Calculated properties

crystal, symmetry, case, expt., method, result
Cd5S2Se3, R3m, -0.5% equibiaxial strain in (0001), -, PET-OMat-S (machine-learned potential), softest optical mode frequency at q = 0 (negative if unstable) 25.71 cm⁻¹
MgPd5, Cmmm, +2.4% equibiaxial strain in (001), -, r²SCAN, mean atomic volume 15 A^3/atom
MgZnGe2As4, Pc, -, -, SG4, computed electronic band gap 0.4 eV
ZnSnP2, P-4m2, -, "ZnSnP2 (chalcopyrite, I-42d): density = 4.52 g/cm³ (298 K, X-ray)", r²SCAN, a-axis length 4.002 Å; lattice constant c 5.632 Å; ρ 4.529 g/cm³; average nearest-neighbor distance ⟨dNN⟩ 2.412 Å; shortest Sn–neighbor distance in the first coordination shell 2.523 Å; largest Sn–ligand distance in the first coordination shell 2.523 Å
anti-Ruddlesden-Popper Ba4Bi2O, -, -, -, MACE-MPA-0 (machine-learned potential), heat of formation -1.5 eV/atom
Sc3Pt2Al, Immm, "-3% biaxial strain in (001), no Poisson relaxation", -, GGA-PBEsol, softest optical mode frequency at q = 0 (negative if unstable) 64.02 cm⁻¹
pyrite-type SiN2, -, uniaxial strain ∥ [111]: +1%, -, M05, computed electronic band gap 7.1 eV
GaAlN2, R-3m, P = 6 GPa, -, mBEEF, computed minimum vertical band gap 3.748 eV